Calculated properties

V2AlC MAX phase in P63/mmc | MS2 | magnetization M: 0.0 μB per atom
Se5 Te1 in C2 | r2SCAN+rVV10 | magnetization M: 0.0 μB per atom
Ga1 Ge1 N1 Sr2 in P21/m | r2SCAN | magnetization M: 0.0 μB per atom
Al8 Cr4 Tb1 in I4/mmm | r2SCAN (remark: 4f moments left out) | magnetization M: 0.0 μB per atom
FeSi-type osmium monosilicide | r2SCAN | magnetization M: 0.0 μB per atom
S2Br2 (disulfur dibromide) in Aea2 | r2SCAN+D4 | magnetization M: 0.0 μB per atom
VMo3 in Fm-3m | r2SCAN | magnetization M: 0.0 μB per atom
Cs3InO3 in P21/c | r2SCAN | magnetization M: 0.0 μB per atom
MnC4H2N8·6H2O in P-1 | r2SCAN+rVV10 (remark: the magnetic order is undecided) | magnetization M: 0.2 μB per atom
Ge3 V5 in I4/mcm | r2SCAN | magnetization M: 0.0 μB per atom
AgCd2GaS4 in Pmn21 | r2SCAN+rVV10 | magnetization M: 0.0 μB per atom
wurtzite gallium phosphide | r2SCAN+rVV10 | magnetization M: 0.0 μB per atom